Calculations on BaCaPd in P21/m with r2SCAN yield an electrons per atom (filled shells, Ba 5p) of 6.0, a band centre from the Fermi level (filled shells, Ba 5p) of -14.31 eV, an electrons per atom (filled shells, Pd 4d) of 9.7 and a band centre from the Fermi level (filled shells, Pd 4d) of -2.79 eV.
Calculations on Nd2NiO4 in P42/ncm with r2SCAN+U yield a bulk modulus of 147 GPa.
With r2SCAN, we obtain for Rb8Au2HgO in P-1, #2 a volume of 47 Å³ per atom.
Calculations on Rb2BaCdP2 in Pmc2_1, #26 with r2SCAN+rVV10 yield a volume of 31 Å³ per atom.